Simulation summary

LaInSe2 [P21/m] by r²SCAN => mean atomic volume 27 Å³ per atom
AgAlTa [Imma] by HSE06 => mean atomic volume 16 Å³ per atom
As3Cu4PZn4 [I4mm] by vdW-DF3-opt2 => mean atomic volume 15 Å³ per atom
GaGeN2Ti4 [P-6m2] by GGA-PBEsol => mean atomic volume 13 Å³ per atom
Al4TaTi3 [C2/m] by GGA-PBEsol => mean atomic volume 16 Å³ per atom
Cs4SiSnZn2 [Amm2] by SCAN => mean atomic volume 41 Å³ per atom
AlAsGa2N2 [P3m1] by WC => mean atomic volume 15 Å³ per atom
InPb [Fddd] by MACE-MPA-0 (machine-learned potential) => mean atomic volume 30 Å³ per atom